With r²SCAN, we obtain for body-centered cubic molybdenum (-0.8% isotropic strain within the (111) plane) an in-plane ρ<sub>0</sub> × λ (⊥ c) of 6.122 10⁻¹⁶ Ω m², a ρ<sub>0λ</sub> along c of 6.115 10⁻¹⁶ Ω m², a strain energy per atom of 2.803 meV per atom and an avg. in-plane stress (+ = tension) of -3.583 GPa.